LiLaVO4 (#129), (100) face, 5.7 Å film / PBE / surface energy 0.80 J/m²
Ir, (110) face, 6.8 Å film / PBE / surface energy 2.90 J/m²
TiTaC2 (R-3m), (11-20) surface, 4.6 Å film / PBE (remark: doubtful: it includes the strain energy of another functional's geometry) / surface energy 3.67 J/m²
CaMoO4 (#88), (001) face, 5.5 Å film / LDA / surface energy 0.62 J/m²